First-principles data

1. Ga7Te10 (space group R32), neutral vacancy on the tellurium sublattice (site 1 of 5), 34-atom cell, Ga-rich: PET-OMat-S (machine-learned potential) E_f 1.95 eV
2. BaCoO3 (space group R-3m), neutral oxygen interstitial, 30-atom cell: r²SCAN spin polarization near the Fermi level -89.29 %, total spin moment ms of the cell 6 Bohr magnetons, largest local spin magnetic moment μ_spin 0.807 Bohr magnetons
3. Ga2Al3As3Sb2 (space group Imm2), (100) surface, 8.3 Å film: GGA-PBEsol surface energy σ 0.66 J m⁻²
4. CoPdNi4 (space group P3m1): EAM (force field) (remark: without LO-TO splitting) highest-frequency Γ mode without LO–TO splitting 306 cm^-1
5. CdHg2Se3 (space group Cc): LDA (remark: doubtful: it includes the strain energy of another functional's geometry) E_f -0.30 eV/atom
6. Mn2CuAs2O8 (space group P-1), (001) surface, 18.5 Å film: r²SCAN CBM depth below vacuum 5.67 eV
7. SnSb3 (space group R-3m), (0001) slab, 11.0 Å film: r2SCAN-L (remark: doubtful) density of electronic states g(E) within roughly 0.2 eV on either side of the Fermi level 0.354 states/eV per atom
8. Y3PtGa3Sn2 (space group P-62m), (10-10) surface, 12.5 Å film: r²SCAN work function 3.46 eV
9. ThNF (space group R-3m), (10-10) slab, 4.6 Å film: GGA-PBEsol surface energy σ 1.57 J m⁻²
10. SrRhGa3 (space group I4mm), (100) surface, 6.5 Å film: PET-MAD-S 1.6 (machine-learned potential) surface energy σ 0.95 J m⁻²
11. KInO2 (space group P6_3/mmc), (11-20) slab, 8.3 Å film: HSE06 calculated band gap 3.13 eV
12. Pd4AgO8 (space group C2/m), oxygen-site fluorine (site 2 of 3), 1 in 16: r²SCAN cell parameter a 10.87 Å, lattice parameter b 6.057 Å, lattice parameter c 5.908 Å, average distance from the dopant site to its 3 nearest neighbors 2.259 Å, relative change in volume per atom 2.001 %
13. CaTi2O4 (space group Cmcm), calcium-site antimony, 1 in 6: MS-B86bl density of electronic states g(E) within roughly 0.4 eV on either side of the Fermi level 0.411 states/eV per atom
14. Sc5CoGa4 (space group P4/mmm): PBEsol+DMFT largest long-lived d-shell local moment in the paramagnetic state 0.507 Bohr magnetons, largest instantaneous d-shell moment m_inst 1.521 Bohr magnetons, mass enhancement factor 1.341
15. SrCaNiZn (space group R3m): GGA-PBEsol lowest optical-branch frequency at the BZ center (negative for an imaginary mode) 84.16 cm^-1
16. CdSnGePAs (space group P1), S substituting for As, 1 in 7: r²SCAN cell parameter a 3.855 Å, lattice parameter b 5.138 Å, lattice parameter c 6.612 Å, average distance from the dopant site to its 4 nearest neighbors 2.638 Å, relative change in volume per atom -0.152 %
17. MgScGa (space group P-62m): r2SCAN+D3(BJ)-ATM E_f -0.50 eV/atom
18. SrMg3SnN4 (space group Cm): PBEsol+D3(BJ) calculated widest band gap in the vicinity of the Fermi level 0.954 eV, calculated HOMO-LUMO energy gap ΔEHL 0.954 eV
19. A15 Nb3Sn (space group Pm-3n), Cd substituting for Nb, 1 in 24: GGA-PBEsol density of electronic states g(E) within roughly 0.4 eV on either side of the Fermi level 0.939 states/eV per atom
20. CaTi2O4-type Fe3O4, oxygen-site carbon (site 2 of 3), 1 in 24: r²SCAN density of electronic states g(E) within roughly 0.4 eV on either side of the Fermi level 0.301 states/eV per atom, spin polarization near the Fermi level 0.96 %, total spin moment ms of the cell 1.753 Bohr magnetons, largest local spin magnetic moment μ_spin 3.937 Bohr magnetons
21. Fe3B2 (space group P4/mbm), (101) surface, 7.5 Å film: LDA work function 4.65 eV
22. HfCrP (space group P-62m): GGA-PBEsol cell parameter a 6.556 Å, lattice parameter c 3.351 Å, ρ_calc 10.44 g/cm^3, average nearest-neighbor distance ⟨dNN⟩ 2.464 Å, shortest interatomic distance 2.335 Å
23. Os3O6BrCl5 (space group Fmm2): MACE-MPA-0 (machine-learned potential) (remark: doubtful: it includes the strain energy of another functional's geometry) enthalpy of mixing ΔH_mix from the I4/mmm end members OsO2Cl2 and OsO2Br2 -0.748 meV per atom
24. CsTlZn2Sb2 (space group P-3m1): HSE06 calculated smallest valence-to-conduction band gap at the same k-point 1.034 eV
25. SrLaNiO4 (space group I4mm), (100) surface, 5.7 Å film: GGA-PBEsol (remark: doubtful) surface energy σ 1.30 J m⁻²
26. TiNbMo (space group P3m1), (11-20) surface, 11.2 Å film: HSE06 work function 4.57 eV
27. Co2Pt3Ni (space group P-3), neutral vacancy on the nickel sublattice, 36-atom cell: r²SCAN density of electronic states g(E) within roughly 0.4 eV on either side of the Fermi level 0.905 states/eV per atom, spin polarization near the Fermi level -55.76 %, total spin moment ms of the cell 33.87 Bohr magnetons, largest local spin magnetic moment μ_spin 2.152 Bohr magnetons
28. andalusite (Al2SiO5), aluminum-site mercury (5-fold site), 1 in 8: GGA-PBEsol energy of substitution 9.29 eV
29. Ti4CO (space group I4_1md), (1 1 0) slab, 9.9 Å film: r²SCAN work function 3.38 eV
30. tetragonal Pt3Al (space group P4/mbm), aluminum-site silver, 1 in 8: r²SCAN (remark: doubtful) energy of substitution 3.43 eV
31. WB2 (space group R-3m), Ti substituting for W, 25% Ti: HSE06 density of electronic states g(E) within roughly 0.4 eV on either side of the Fermi level 0.209 states/eV per atom
32. W2Mo3AlN6 (space group P3m1), neutral vacancy on the tungsten sublattice (site 2 of 2), 48-atom cell: r²SCAN average outward relaxation of the first-neighbor shell around the defect -0.059 Å, displacement d_max of the most displaced host atom 0.255 Å